DFT results

When MgScS2I [I-4m2] (+1.5% biaxial strain in the (001) plane, other dimensions held) is calculated with DFT-r2SCAN, the energy relative to the unstrained cell is 3.649 meV/atom and the mean in-plane stress, positive in tension is 1.487 GPa.
We ran DFT-r2SCAN on CdSc2SnO6 [No. 187] (external pressure of 9 GPa) and found that its volume is 12 Å³ per atom.
In experiments on HgSe (zinc blende, F-43m), the hole mass is 0.78 m_e (single value). When HgSe (mercury(II) selenide) [No. 154] is calculated with GLLB-SC, the hole mass (harmonic mean over directions) is 2.998 m_e.
When PdFe [No. 187] is calculated with PET-OMat-S (machine-learned potential), the elastic constant C44 is 55.60 GPa, the Poisson's ratio (Hill average) is 0.334, the longitudinal speed of sound in a polycrystal is 4.986 km/s, the transverse speed of sound in a polycrystal is 2.487 km/s and the elastic Debye temperature is 345.9 K.
We ran DFT-r2SCAN on PdNi [No. 166] (+2% biaxial strain parallel to (0001)) and found that its net moment is 0.6 μB per atom.
We ran PBEsol+D3(BJ) on In7PAs6 [No. 146] (remark: doubtful: it includes the strain energy of another functional's geometry) and found that its energy of formation is -0.1 eV per atom.
We ran MACE-MPA-0 (machine-learned potential) on Cd3HgS4 [No. 6] and found that its energy of formation is -0.5 eV per atom.
When Cu2Al3 [No. 164] (-0.8% biaxial strain parallel to (0001)) is calculated with DFT-PBE, the lowest optical phonon at the zone centre (negative if imaginary) is 123.8 cm⁻¹.
When TiSi3O8 [No. 10] is calculated with DFT-PBE, the density is 4.146 g/cm³, the mean distance to the nearest neighbour is 1.811 Å, the lattice constant a is 4.337 Å, the lattice constant b is 2.746 Å, the lattice constant c is 8.747 Å and the β of the conventional cell is 90.10 °.
When Ta3N5 (tritantalum pentanitride) [No. 44] (-1.5% biaxial strain parallel to (001)) is calculated with GLLB-SC, the hole mass (harmonic mean over directions) is 0.508 m_e.
When CeLaCo2Si2 [No. 99] (+0.5% biaxial strain parallel to (001)) is calculated with DFT-PBEsol (remark: doubtful), the density of states within about 0.2 eV of the Fermi level is 1.274 states/eV per atom and the spin polarisation near the Fermi level is 72.14 %.
We ran r2SCAN+rVV10 on TiSiC2 [No. 156] (+0.75% biaxial strain parallel to (0001)) and found that its calculated band gap is 1.2 eV.
We ran DFT-PBEsol on an ultrathin sheet of Al5InTe3Se3 (biaxial in-plane strain ε = +1%) and found that its mean electron mass is 0.29 electron masses.
We ran DFT (LDA) on Sn5Si7 [No. 156] (+0.8% biaxial strain parallel to (10-10)) and found that its energy relative to the unstrained cell is 1.474 meV/atom and its mean in-plane stress, positive in tension is 1.039 GPa.
When MgB2Br8 [No. 164] is calculated with PBEsol+D3 (remark: doubtful), the mean electron mass is 0.85 electron masses.
We ran DFT-r2SCAN on L12 Fe3Ni [Pm-3m] (remark: doubtful) and found that its energy of formation is 0.0 eV per atom.
We ran MACE-MPA-0 (machine-learned potential) on FePtNi6 [No. 225] (ε_[111] = -3%, uniaxial) and found that its energy relative to the unstrained cell is 11.42 meV/atom and its uniaxial stress, positive in tension is -10.44 GPa.
When tetragonal strontium titanium oxide [No. 140] (-1.2% biaxial strain parallel to (001)) is calculated with DFT-PBE, the energy relative to the unstrained cell is 3.605 meV/atom and the mean in-plane stress, positive in tension is -3.729 GPa.
When Rb2SnF6 (rubidium hexafluorostannate(IV)) [No. 147] is calculated with GLLB-SC, the mean electron mass is 0.90 electron masses.
When an ultrathin sheet of SrSbSe2F is calculated with DFT-PBE, the work function is 4.7 eV.
We ran DFT-PBE on delafossite CuRhO2 [No. 166] (+2.4% biaxial strain parallel to (0001)) (remark: without LO-TO splitting) and found that its top optical phonon is 662 cm⁻¹.
When Ga3AlN4 [P-43m] is calculated with PET-OMat-S (machine-learned potential), the volume is 11 Å³ per atom.
When Rb2Ni3S4 [Fmmm] (-2.25% uniaxial strain along [010]) is calculated with PET-OMat-S+D3(BJ) (machine-learned potential), the volume is 21 Å³ per atom.
When ReMoN2O2 [Pc] is calculated with DFT-PBE, the shortest distance from Mo to its first shell of neighbours is 2.020 Å and the longest distance from Mo to its first shell of neighbours is 2.150 Å.
We ran DFT-PBE on GeSi2O6 [No. 21] (ε_[010] = +0.5%, uniaxial) (remark: doubtful) and found that its hole mass (harmonic mean over directions) is 2.834 m_e.
When Lu2YAlO6 [I4/m] (on the lattice of Lu2ScAlO6) is calculated with DFT-PBEsol (remark: doubtful), the hole mass (harmonic mean over directions) is 1.689 m_e.
When Zn2SSe [No. 156] (+1.2% biaxial strain parallel to (0001)) is calculated with DFT-PBEsol, the lowest optical phonon at the zone centre (negative if imaginary) is 32.20 cm⁻¹, the mean electronic relative permittivity is 6.734 and the long-wavelength refractive index (mean over directions) is 2.595.
We ran DFT-PBEsol on Ti10CuSn6 [No. 162] (strained +4.5% in shear between [1-100] and [11-20]) and found that its mean distance to the nearest neighbour is 2.640 Å, its shortest distance from Sn to its first shell of neighbours is 2.704 Å and its longest distance from Sn to its first shell of neighbours is 3.450 Å.
We ran DFT-r2SCAN on Pt4SiGe3 [No. 6] (+1% biaxial strain parallel to (100)) and found that its longest distance from Pt to its first shell of neighbours is 3.103 Å and its strain normal to the (100) plane is -1.038 %.
We ran rigid-ion Morse (force field) on Ba2ZrTiO6 [Pmm2] (+3% biaxial strain in the (001) plane, other dimensions held) (remark: doubtful) and found that its energy relative to the unstrained cell is 28.72 meV/atom and its mean in-plane stress, positive in tension is 10.14 GPa.
When MgTc4O8 [No. 166] (at the lattice parameters of MgMn4O8) is calculated with DFT-PBE, the calculated band gap is 0.0 eV.
We ran DFT (LDA) on Pb2OF2 [No. 12] (at the lattice parameters of Sn2OF2) and found that its calculated band gap is 2.5 eV.